YMnSn2 (space group Pbam); r²SCAN; μ_0M_s: 0.47 T; spin polarization P at the Fermi energy: -9 %